First-principles data

r2SCAN meta-GGA gives Cd$_2$HgSe$_2$Te (P3m1) a median of the energy distribution of optical transitions of 3.468 eV. TASK gives PbSe (I$\bar{4}$3m) a median of the energy distribution of optical transitions of 5.935 eV. BEEF-vdW gives ilmenite-type CaSnO$_3$ (shear strain of +1.5% between the [1$\bar{1}$00] and [11$\bar{2}$0] directions) a median of the energy distribution of optical transitions of 8.769 eV. DFT (PBEsol) predicts that CaTiPb2O6 (F-43m) has a median of the energy distribution of optical transitions of 5.292 eV.